* BiSbSe3, neutral bismuth-on-selenium antisite defect (Bi_Se) (next to 3 Bi) in a sheet, under +1.5% of biaxial strain in its plane, 35-atom cell, from the pure elements: MACE-MPA-0 (machine-learned potential) E_form 1.09 eV
* Zr3GeO8 in Cmmm, neutral missing zirconium atom (v_Zr) (site 1 of 2), 24-atom cell, from the pure elements: optB88-vdW (remark: doubtful: it includes the strain energy of another functional's geometry) E_form 16.36 eV
* NiPtFe2 in Cmmm, neutral missing platinum atom (v_Pt), 32-atom cell, from the pure elements: DFT-PBEsol E_form 2.68 eV
* Al2GaYN4 in P3m1, neutral missing nitrogen atom (v_N) (next to 1 Al), 32-atom cell, from the pure elements: DFT (LDA) (remark: doubtful: it includes the strain energy of another functional's geometry) E_form 4.19 eV
* CsCl-type ZnTi, neutral missing zinc atom (v_Zn), 32-atom cell, Zn-rich: revTPSS (remark: doubtful: it includes the strain energy of another functional's geometry) E_form 2.25 eV
* BiSbSe2Te, neutral missing selenium atom (v_Se) (next to 2 Bi and 1 Sb) in a sheet, 20-atom cell, from the pure elements: vdW-DF-cx (remark: doubtful: it includes the strain energy of another functional's geometry) E_form 1.51 eV
* Co7Hf4Ge6 in Im-3m, neutral missing hafnium atom (v_Hf), 34-atom cell, from the pure elements: LAK (remark: doubtful: it includes the strain energy of another functional's geometry) E_form 2.52 eV
* Sb4S3Te3 in P1, neutral Te vacancy (site 3 of 3), 40-atom cell, from the pure elements: MACE-MPA-0+D3(BJ) (machine-learned potential) E_form 1.28 eV
* Ga4TeSeS2 in P3m1, neutral missing gallium atom (v_Ga) (site 3 of 4), 32-atom cell, from the pure elements: SevenNet-l3i5+D3(BJ) (machine-learned potential) E_form 2.73 eV
* ordered CdS0.5Se0.5 in P3m1, neutral sulfur interstitial (S_i), 36-atom cell, from the pure elements: DFT-r2SCAN E_form 1.39 eV
* PbHgSTe in R3m, neutral Pb-on-Hg antisite, 32-atom cell, from the pure elements: PBE+D3 (remark: doubtful: it includes the strain energy of another functional's geometry) E_form 0.00 eV
* Al4SiO8 in C2/m, neutral missing aluminum atom (v_Al) (4-fold site), 26-atom cell, from the pure elements: PBE+D3(BJ) (remark: doubtful: it includes the strain energy of another functional's geometry) E_form 11.84 eV
* Ga4In2Sb3As3 in P3m1, neutral gallium interstitial (Ga_i), 36-atom cell, from the pure elements: DFT-PBE E_form 1.20 eV
* Ga2FeHf6 in P-62m, neutral gallium-on-hafnium antisite defect (Ga_Hf) (13-fold site), 27-atom cell, from the pure elements: MACE-MPA-0 (machine-learned potential) E_form 0.61 eV
* ordered Ta0.5Nb0.5P in Cm, neutral missing phosphorus atom (v_P) (site 4 of 6), 36-atom cell, from the pure elements: r²SCAN+rVV10 (remark: doubtful: it includes the strain energy of another functional's geometry) E_form 4.62 eV
* Fe3Mn in P4/mmm, neutral missing iron atom (v_Fe) (next to 4 Fe and 4 Mn), 32-atom cell, Fe-rich: DFT-PBEsol E_form 2.36 eV
* cubic strontium titanate in Pm-3m, neutral missing strontium atom (v_Sr), 40-atom cell, from the pure elements: DFT-PBE E_form 8.31 eV
* epsilon-triiron nitride, neutral nitrogen interstitial (N_i), 24-atom cell, Fe-rich: DFT-PBE E_form 0.55 eV
* ordered Zn0.75Cd0.25As2 in C222, neutral missing arsenic atom (v_As) (next to 2 As, 1 Cd and 1 Zn), 24-atom cell, from the pure elements: DFT-r2SCAN E_form 1.69 eV
* In4AlGaAs6 in Cm, neutral In vacancy (site 2 of 2), 36-atom cell, from the pure elements: DFT-r2SCAN E_form 3.99 eV
* MoW3S5Se3 in P3m1, neutral interstitial copper atom (Cu_i), 36-atom cell, from the pure elements: MACE-MPA-0+D3(BJ) (machine-learned potential) E_form 0.59 eV
* InSc2N3 in P-3m1, neutral indium-on-scandium antisite defect (In_Sc) (site 3 of 3), 48-atom cell, from the pure elements: PET-OMat-S (machine-learned potential) E_form 4.56 eV
* NbWSSe3 in P3m1, neutral W vacancy, 24-atom cell, from the pure elements: DFT-PBE (remark: doubtful: it includes the strain energy of another functional's geometry) E_form 4.86 eV
* Ta3TiC4 in Cmmm, neutral Ti vacancy, 32-atom cell, from the pure elements: DFT-r2SCAN E_form 5.10 eV
* Zn5Cd2O7 in R3m, neutral missing oxygen atom (v_O) (site 6 of 7), 42-atom cell, from the pure elements: MACE-MPA-0 (machine-learned potential) E_form 3.84 eV
* alpha-hafnium nitride bromide, neutral missing bromine atom (v_Br), 24-atom cell, from the pure elements: DFT (LDA) (remark: doubtful: it includes the strain energy of another functional's geometry) E_form 4.28 eV
* MoW2NbS8 in P3m1, neutral molybdenum-on-tungsten antisite defect (Mo_W) (site 1 of 2), 36-atom cell, from the pure elements: DFT (LDA) (remark: doubtful: it includes the strain energy of another functional's geometry) E_form -0.27 eV
* montroydite (mercuric oxide), neutral mercury interstitial (Hg_i), 32-atom cell, Hg-rich: r²SCAN+rVV10 E_form 2.64 eV
* Ta2SrBaO6 in P4/mmm, neutral missing tantalum atom (v_Ta), 30-atom cell, from the pure elements: DFT (LDA) (remark: doubtful: it includes the strain energy of another functional's geometry) E_form 2.08 eV
* ordered Sn0.1Si0.4Ge0.5 in Cm, neutral missing germanium atom (v_Ge) (site 3 of 5), 30-atom cell, from the pure elements: SevenNet-l3i5 (machine-learned potential) E_form 1.49 eV
* ordered W0.5Mo0.5S2 in P-6m2, neutral missing sulfur atom (v_S) (next to 3 W), 24-atom cell, from the pure elements: PET-MAD-S 1.6+D3(BJ) (machine-learned potential) E_form 3.73 eV
* sodium hexafluorobismuthate (NaBiF6) in Fm-3m, neutral missing bismuth atom (v_Bi), 32-atom cell, from the pure elements: DFT-r2SCAN (remark: doubtful) E_form 17.84 eV